HSE06 hybrid DFT predicts that a neutral Se-on-Te antisite in Cd3ZnSe3Te (R3m) (32-atom cell) has a mean outward shift of the defect site's first shell of neighbours of -0.129 Å and a largest shift of a host atom of 0.138 Å.

HSE06 hybrid DFT predicts that Au substituting for Al in fluorite-type PtAl2 (Fm-3m) (1 in 16) (remark: doubtful) has a substitution energy of 1.59 eV.

r2SCAN meta-GGA predicts that the (0 1 0) surface plane of TiMoTaC₃ (C2/m) (film thickness 9.3 Å) has a work function of 4.10 eV.

r2SCAN+D3(BJ)-ATM predicts that Sb substituting for Sn (next to 1 Pt and 1 Sn) in Sr3PtSn3 (P-1) (1 in 12) has a density of states within about 0.4 eV of the Fermi level of 0.384 states/eV per atom.

DFT (PBEsol) predicts that KSrBi (P6₃/mmc) has a shear modulus (Hill average) of 15.52 GPa, a Young's modulus (Hill average) of 38.28 GPa, an elastic constant C11 of 46.24 GPa, an elastic constant C12 of 19.88 GPa, an elastic constant C13 of 11.70 GPa and an elastic constant C33 of 38.90 GPa.

r2SCAN meta-GGA predicts that the neutral N interstitial in C14 Laves phase Na₂Ba (36-atom simulation cell, Ba-rich chemical potentials) has a formation energy of -0.45 eV.

OFR2 predicts that Cu substituting for Rh in Rh₂Pd (I4/mmm) (substituted fraction x = 1/18) (remark: doubtful: it includes the strain energy of another functional's geometry) has a substitution energy of 0.11 eV.

DFT (PBEsol) predicts that ZnCuMo₂O₈ (P-1) has a density of 5.424 g/cm³, a mean distance to the nearest neighbour of 1.833 Å, a lattice constant a of 4.726 Å, a mean distance from Cu to its 4 nearest neighbours of 1.937 Å and a mean distance from Zn to its 4 nearest neighbours of 2.006 Å.

PET-OMat-S (machine-learned potential) predicts that Y substituting for La in CaLaCo₄Ge₄ (P4/mmm) (substituted fraction x = 1/4) has a substitution energy of -0.03 eV.

DFT (PBEsol) gives Rh substituting for In in D019 Ni₃In (substituted fraction x = 1/6) (remark: doubtful) a net spin moment of the cell of 3.243 μB.

DFT (PBEsol) gives Mo substituting for Ti in TiMnCu₄In₂ (P4/mmm) (substituted fraction x = 1/4) a lattice constant a of 4.338 Å, a lattice constant c of 6.125 Å, a mean distance from the doped site to its 8 nearest neighbours of 2.674 Å and a change in volume per atom of -0.164 %.

DFT (PBEsol) gives the (1 1 0) surface plane of Co₄ZnGa₃ (P4/mmm) (film thickness 6.0 Å) a surface energy of 1.96 J/m2.

HSE06 hybrid DFT gives W substituting for Mo in MoCoGa (F-43m) (1 in 8) a calculated widest gap near the Fermi level of 0.329 eV and a calculated gap between filled and empty levels of 0.329 eV.

optB88-vdW predicts that Co substituting for Ni in Pt₂Ni₂GeSi (P4mm) (substituted fraction x = 1/8) has a density of states within about 0.4 eV of the Fermi level of 0.237 states/eV per atom.

r2SCAN+D3(BJ) gives Cd substituting for Bi (next to 3 Se and 3 Te) in BiSbSeTe₂ (Cm) (substituted fraction x = 1/6) a lattice constant a of 7.318 Å, a lattice constant b of 4.212 Å, a lattice constant c of 20.42 Å, a mean distance from the doped site to its 6 nearest neighbours of 3.043 Å and a change in volume per atom of -1.509 %.

r2SCAN meta-GGA predicts that Cs₃Ag₃AsP (R3m) has a transverse speed of sound in a polycrystal of 1.228 km/s and an elastic Debye temperature of 128.4 K.